Compound & Space group & Case & Functional & Remark & Result \\
\hline
CuMn₄S₈(0 0 1) surface & F4̄3m, cubic & film 9.2 angstroms in thickness & WC & not the ground state & electron work function 5.34 eV \\
LaPdPt₂Si₂(101̄0) surface & P3̄m1, trigonal & film 10.9 angstroms in thickness & PET-OMAD-S (machine-learned potential) & - & surface formation energy 1.71 J m⁻² \\
FIrS & P3m1, trigonal & ultrathin sheet, thickness of 2 layers & HISS & doubtful & CBM depth below vacuum 3.59 eV \\
CN₂Na₂(0 1 0) surface & C2/m, monoclinic & film 9.9 angstroms in thickness & MACE-MPA-0 (machine-learned potential) & - & surface formation energy 0.38 J m⁻² \\
Fe₂IrTi & F4̄3m, cubic & neutral Fe vacancy (next to 4 Fe and 4 Ti), supercell size: 32 atoms, reference: pure elements & PET-OMat-S (machine-learned potential) & - & formation energy 1.34 eV \\
CuHgO₂(0 1 0) surface & C2/m, monoclinic & film 7.5 angstroms in thickness & r2SCAN & - & surface formation energy 1.39 J m⁻² \\
C₃Hf₆O₂ & C2/m, monoclinic & - & r2SCAN & - & calculated density 13.05 g/cm3; nearest-neighbor distance averaged over all atoms 2.250 angstrom; cell parameter a 5.635 angstrom; cell parameter along the b axis 9.760 angstrom; cell parameter along the c axis 5.595 angstrom; lattice parameter β (conventional cell) 109.7 deg \\
Cd₄SSeTe₂ & I4̄, tetragonal & - & LDA & - & electron band mass 0.04 m0 \\